Computed values

When an Os substitutional on Ru (Os_Ru) in ruthenium boride Ru2B3 in P6_3/mmc (1 in 16) is calculated with HSE06, the density of states within about 0.4 eV of the Fermi level is 0.148 states/eV per atom.